Compound; Symmetry; Functional; Result
CrRh3; P-6m2; r2SCAN; formation energy per atom -0.05 eV atom⁻¹
InSbSe; Pnma; HSE06; computed Eg 1.47 eV
Sn2Te5 (40-1) surface; C2/m; r2SCAN; surface energy per unit area 0.17 J m-2
Cu3TaTeS3; R3m; r2SCAN+rVV10; formation energy per atom -0.60 eV atom⁻¹